Simulation summary

crystal; symmetry; system; theory; result
WHfS2Te2; P-3m1; at 4.5 GPa; HSE06+D3(BJ); density of electronic states g(E) within roughly 0.4 eV on either side of the Fermi level 0.344 states/eV per atom
Pb2CdSnTe4; Cccm; -; GGA-PBEsol; density of electronic states g(E) within roughly 0.4 eV on either side of the Fermi level 0.133 states/eV per atom
ZrTiSi4; P-1; +4.5% shear strain between [100] and [010]; GGA-PBEsol; "density of electronic states g(E) within roughly 0.4 eV on either side of the Fermi level 0.314 states/eV per atom; strain-induced change in total energy 8.841 meV/atom; shear stress σs 4.039 GPa"
TiRhCoIn; I-4m2; -; GGA-PBEsol; "density of electronic states g(E) within roughly 0.4 eV on either side of the Fermi level 0.630 states/eV per atom; largest on-site spin moment 1.034 μB"
ZrCoSi; Pnma; -3% biaxial strain in the (100) plane; HSE; "density of electronic states g(E) within roughly 0.4 eV on either side of the Fermi level 0.446 states/eV per atom; strain-induced change in total energy 32.05 meV/atom; mean in-plane stress (negative in compression) -12.30 GPa"
La8P4Se2S; C2/m; -2.4% uniaxial strain along [010], other dimensions held; r²SCAN; "density of electronic states g(E) within roughly 0.4 eV on either side of the Fermi level 0.539 states/eV per atom; strain-induced change in total energy 8.751 meV/atom; σ (uniaxial, tension positive) -4.189 GPa"
Nb2Cu3Ni; P63/mmc; -; r²SCAN; density of electronic states g(E) within roughly 0.4 eV on either side of the Fermi level 0.963 states/eV per atom
Hf3PbC2; P63/mmc; -; BEEF-vdW; density of electronic states g(E) within roughly 0.4 eV on either side of the Fermi level 0.272 states/eV per atom
FeIr2Al4; P4/mmm; -; SCAN; density of electronic states g(E) within roughly 0.4 eV on either side of the Fermi level 0.276 states/eV per atom
InSb4Te7; P-3m1; +1.6% biaxial strain in the (0001) plane; GGA-PBEsol; density of electronic states g(E) within roughly 0.4 eV on either side of the Fermi level 0.272 states/eV per atom
CoMn; P4/mmm; -; DFT-LDA; "density of electronic states g(E) within roughly 0.4 eV on either side of the Fermi level 1.357 states/eV per atom; largest on-site spin moment 0.893 μB"
La8Sc2Sb2SeS3; C2/m; -; SG4; density of electronic states g(E) within roughly 0.4 eV on either side of the Fermi level 1.163 states/eV per atom